{"compound": "ramsdellite TiO₂", "method": "HSE06 hybrid DFT", "computed bandgap energy [eV]": 4.14, "measured": "TiO2 (anatase, I41/amd): band gap 3.2 eV (bulk value)"}